First-principles data

Formula & Case & Method & Remark & Change in the vacuum energy level from the adsorbate-free to the adsorbate-covered surface [eV] \\
\hline
amorphous SiO$_{2}$ surface with Si-CH$_{3}$ species at an areal density of 4.1 nm⁻² & intact adsorbed (3-aminopropyl)triethoxysilane, 0.69 nm⁻² coverage & r2SCAN on r2SCAN+rVV10 geometries & one small patch, and a learned potential made the glass & -0.23 \\